Computed values

Within the study of adsorption in HSE06+D4 (starting from r2SCAN+rVV10's structures), the (114) surface of CuIn3Sb2Te2 [P-4m2] is found to have a ΔE_ads of O (HSE06-D4) of 1.21 eV, a ΔE_ads of S (HSE06-D4) of -0.08 eV and an E_ads(O) − E_ads(S) (HSE06+D4) of 1.291 eV.
Within the study of adsorption in HSE06+D4 (starting from r2SCAN's structures), the (0001) surface of MgBe2P2 [P-3m1] is found to have a ΔE_ads of O (HSE06-D4) of 0.64 eV, a ΔE_ads of S (HSE06-D4) of -0.20 eV and an E_ads(O) − E_ads(S) (HSE06+D4) of 0.839 eV.
Within the study of adsorption in HSE06+D4 (starting from r2SCAN+rVV10's structures), the InSb₂Se₃ (101̄) surface [C2/m] is found to have a ΔE_ads of O (HSE06-D4) of 0.85 eV.
Within the study of adsorption in HSE06+D4 (starting from r2SCAN+rVV10's structures), a (112̄0) slab of zinc hafnium nitride (ZnHfN₂) [P3m1] is found to have a ΔE_ads of O (HSE06-D4) of 1.37 eV, a ΔE_ads of S (HSE06-D4) of -0.66 eV and an E_ads(O) − E_ads(S) (HSE06+D4) of 2.034 eV.